Calculated properties

GaAs (F-43m, no. 216), Bi on As's site at the As core of the Frank partial of vacancy type, Burgers vector 1/3⟨111⟩, line along ⟨110⟩, fault plane (111), lowest core structure found, one defect per 16.0 Å of line
functional: HSE06 on r2SCAN geometries
remark: not checked against measurements
most stable charge state at the dislocation core with the Fermi level at mid-gap: 0.00 e
most stable charge state in the bulk with the Fermi level at mid-gap: 0.00 e
ε(+2/0) − E_VBM,bulk at the core: 0.60 eV